Li2 O12 Ru3 Sc2 Ti1 in P1; SevenNet-l3i5 (machine-learned potential) (remark: doubtful: the cell and its end members may not have kept one structure); mixing energy relative to LiScTi2O6 and LiScRu2O6 in the Pmc21 structure 10.61 meV atom⁻¹
Li2 O12 Ru1 Sc2 Ti3 in P1; r2SCAN (remark: doubtful: the cell and its end members may not have kept one structure); mixing energy relative to LiScTi2O6 and LiScRu2O6 in the Pmc21 structure 4.659 meV atom⁻¹